Computed values

Formula & Symmetry & System & Functional & Remark & Result \\
\hline
trigonal CuMo$_3$Te$_6$ & No. 156 & - & r2SCAN+rVV10 & - & bulk modulus B$_0$ 42 GPa \\
orthorhombic Sr$_5$O$_4$Te & No. 65 & - & r2SCAN & - & bulk modulus B$_0$ 66 GPa \\
tetragonal TlCuF$_3$ & No. 140 & - & r2SCAN, with faces that a learned potential relaxed and DFT didn't & - & nanoparticle formation energy ΔE$_f$ at a size of 5 nm, using slab models relaxed only with a machine-learned interatomic potential -1.857 eV/atom \\
monoclinic KMo$_2$O$_5$ & No. 10 & (001) facet, slab: large & r2SCAN & - & energy of hydrogen adsorption with the regularized-restored SCAN (r²SCAN) functional -0.18 eV; energy of nitrogen adsorption with the regularized-restored SCAN (r²SCAN) functional -0.20 eV; hydrogen adsorption energy minus nitrogen adsorption energy with the r2SCAN meta-GGA functional 0.02 eV \\
monoclinic Rb$_2$MgZn$_2$Si$_2$H$_{10}$ & No. 15 & - & r2SCAN & - & calculated band gap 2.51 eV \\
monoclinic Cu$_5$Al$_5$GeO$_{12}$ & No. 6 & - & r2SCAN+U & - & volumetric mass density 5.11 g cm⁻³; signed distance to the hull of all other phases (positive above) 28 meV atom⁻¹ \\
monoclinic Ti$_{10}$Bi$_3$O$_5$ & No. 12 & - & r2SCAN & - & volumetric mass density 6.72 g cm⁻³; cohesive energy E$_c$ 5.35 eV/atom; DOS at E$_F$ 0.421 per eV per atom \\
trigonal Ge$_2$Te$_3$ & No. 162 & - & r2SCAN+rVV10 & - & formation energy per atom -0.03 eV/atom \\
orthorhombic Tb$_6$HgSe$_4$ & No. 63 & - & HSE06 & 4f levels left out & calculated band gap 0.00 eV \\
rhombohedral GeSi$_3$ & No. 166 & - & r2SCAN+rVV10 & - & formation energy per atom 0.01 eV/atom \\
cubic WMn$_2$Zn & No. 225 & - & PBEsol & - & formation energy per atom 0.10 eV/atom \\
tetragonal CsSr$_2$LaRu$_8$As$_8$ & No. 123 & - & r2SCAN & - & G 40 GPa; elastic modulus 101 GPa \\